Calculations on NH2 on clean NiO(100) (coverage 0.73 per nm², intact) with r²SCAN+rVV10 (remark: no Hubbard U) yield a minimum N-Ni distance between adsorbate N and surface Ni of 1.85 angstrom and a largest change in N-H bond length on adsorption of -0.011 angstrom.